InScS₂ (R-3m) by r²SCAN -> hole effective mass m_h* harmonically averaged over directions 0.292 m0
ordered Mg₀.₅Cd₀.₅O (R-3m) by LAK -> cell volume per atom 11.5 A^3/atom